Compound, Case, Theory, Remark, Result
Ge on Ga's site with added H near the interface of SiO2 on the polar faces of GaN, "3.2 Å into the GaN from interface 1, the Ga face, (0001), of GaN against SiO2", r²SCAN, one site in one model; this method missed its lab check, "N-H bond length, charge state +2 1.016 Å; harmonic-approximation N-H stretch wavenumber ν̃ at q = +2 3480 cm-1; anharmonically corrected N-H stretching frequency, q = +2 3323 cm-1; harmonic N-D stretch wavenumber at charge state +2 2543 cm-1; anharmonic N–D stretching-mode wavenumber (q = +2) 2458 cm-1"
a-GaZnO (Ga:Zn = 1:5), "O atom (bonded to 2 Ga and 1 Zn; 3.36 Å from the defect) at an O vacancy (charge 0; the missing O was bonded to 1 Ga and 3 Zn; nearest metals Zn at 1.6 Å, Ga at 1.6 Å, Zn at 2.4 Å, Zn at 2.4 Å and Ga at 3.2 Å)", HSE06 on r²SCAN geometries, such values missed their lab check; a learned potential made the glass, ¹⁷O quadrupolar coupling constant C_Q 4.94 MHz